DFT results

1. SnF4 adsorbed on the α-cristobalite SiO2 (101) surface (4.9 single silanols nm⁻²), 0.61 intact molecules per nm²: r²SCAN+rVV10 Bader net charge on the adsorbed molecule or its fragments -0.15 e, shift in the local vacuum level above the surface upon adsorption 0.69 eV
2. atomic Cl adsorbed on bare tetragonal SrTiO3(001), TiO2-ended, adsorbate surface density 0.83 × 10¹⁸ m⁻²: r²SCAN+rVV10 (remark: a self-trapped state could be lower; the gap nearly closes, so it's sensitive to the cell and method; the real surface's reconstruction is left out) Bader net charge on the adsorbed molecule or its fragments -0.61 e, shift in the local vacuum level above the surface upon adsorption 0.75 eV, absolute value of the Hirshfeld magnetic moment on the adsorbate 0.00 Bohr magnetons
3. (CH3)3CN on the Si-terminated (110) surface of Mo5Si3: rev-vdW-DF2 net adsorbate charge (Bader partitioning of the electron density) -1.16 e, ΔΦ_ads at an area of 1.01 nm² per adsorbate -0.57 eV, highest-frequency harmonic mode of the adsorbate 3012 1/cm
4. SiF2CH3 on the Si-terminated (10-12) surface of NbSi2: rev-vdW-DF2 net adsorbate charge (Bader partitioning of the electron density) -0.11 e, ΔΦ_ads at an area of 1.53 nm² per adsorbate -0.14 eV, highest-frequency harmonic mode of the adsorbate 3032 1/cm